When the neutral S vacancy (V_S) in tetragonal Na6S2O9 in No. 139 (34-atom cell) is calculated with DSH, the calculated max. energy gap near E_F is 5.781 eV, the calculated E_gap (HOMO-LUMO) is 5.781 eV, the net spin magnetisation per cell is 6 μ_B and the largest atomic spin magnetic moment is 1.401 μ_B.

We ran HSE06 on Pb substituting for Tl in CaTl2O4 in Cmcm (1 in 12) and found that its calculated max. energy gap near E_F is 0.783 eV and its calculated E_gap (HOMO-LUMO) is 0.000 eV.

When the neutral Ga vacancy (V_Ga) (site 6 of 7) in monoclinic Ga7P4As3 in No. 8 (42-atom cell) is calculated with HSE06 (remark: doubtful: the moment doesn't fit the electron count, so bands are partly filled on this k-mesh), the calculated max. energy gap near E_F is 0.937 eV, the calculated E_gap (HOMO-LUMO) is 0.000 eV, the net spin magnetisation per cell is 1.5 μ_B and the largest atomic spin magnetic moment is 0.340 μ_B.

We ran HSE06 on monoclinic Cd3ZnSe2Te2 in No. 6 and found that its calculated max. energy gap near E_F is 1.442 eV and its calculated E_gap (HOMO-LUMO) is 1.442 eV.

We ran B3LYP on rhombohedral Sr3SeF3 in No. 148 and found that its calculated max. energy gap near E_F is 2.293 eV and its calculated E_gap (HOMO-LUMO) is 1.734 eV.

When orthorhombic Ga2MnWO8 in No. 65 is calculated with r²SCAN+rVV10, the calculated max. energy gap near E_F is 0.977 eV and the calculated E_gap (HOMO-LUMO) is 0.977 eV.

When orthorhombic AgCo2GaF8 in No. 65 is calculated with HSEsol (remark: not the ground state), the calculated max. energy gap near E_F is 3.105 eV, the calculated E_gap (HOMO-LUMO) is 3.105 eV and the largest atomic spin magnetic moment is 2.788 μ_B.

We ran HSE06 on a neutral Li interstitial defect (Li_i) in trigonal RbAg3CdC6N6 in No. 149 (34-atom cell) (remark: doubtful: the run may have ended in a false, metastable or unconverged electronic or spin state) and found that its calculated max. energy gap near E_F is 3.227 eV.

Measurements on Mg2GeO4 (spinel, Fd-3m) find an optical gap of 5.1 eV (film, spectroscopic ellipsometry). When Sr at the Mg position (Sr_Mg) in spinel magnesium orthogermanate (1 in 8) is calculated with PBE0, the calculated max. energy gap near E_F is 5.285 eV and the calculated E_gap (HOMO-LUMO) is 5.285 eV.

As measured, Cu2ZnGeS4 (I-42m) has a band gap of 2.25 eV (stannite, 300 K, direct). We ran HISS on stannite copper zinc germanium sulfide in No. 121 and found that its calculated max. energy gap near E_F is 2.166 eV and its calculated E_gap (HOMO-LUMO) is 2.166 eV.

When the neutral Zn vacancy (V_Zn) (site 2 of 2) in orthorhombic Mg2Zn3S5 in No. 44 (30-atom cell) is calculated with HSE06, the calculated max. energy gap near E_F is 2.953 eV, the calculated E_gap (HOMO-LUMO) is 0.000 eV, the net spin magnetisation per cell is 2 μ_B and the largest atomic spin magnetic moment is 0.293 μ_B.

We ran HSE06 on the neutral Zn vacancy (V_Zn) in triclinic ZnAl2SeTe3 in No. 1 (35-atom cell) and found that its calculated max. energy gap near E_F is 1.687 eV, its net spin magnetisation per cell is 2 μ_B and its largest atomic spin magnetic moment is 0.399 μ_B.

When CsAgBr2Cl in I4/mmm is calculated with PBEsol+D3(BJ), the calculated max. energy gap near E_F is 1.605 eV and the calculated E_gap (HOMO-LUMO) is 0.000 eV.

We ran r²SCAN+D3(BJ)-ATM on monoclinic Sn2Pt2S7Se in No. 6 and found that its calculated max. energy gap near E_F is 1.084 eV and its calculated E_gap (HOMO-LUMO) is 1.084 eV.

When the neutral S vacancy (V_S) (next to 3 Mg and 1 Zn) in monoclinic Mg2HgZn2S5 in No. 8 (30-atom cell) is calculated with HSE06, the calculated max. energy gap near E_F is 2.170 eV and the calculated E_gap (HOMO-LUMO) is 2.170 eV.

In the lab, SbTaO4 (phase not stated) shows a band gap of 3.7 eV (powder). We ran PBEsol+SOC on SbTaO4 in Pnna and found that its calculated max. energy gap near E_F is 2.886 eV and its calculated E_gap (HOMO-LUMO) is 2.886 eV.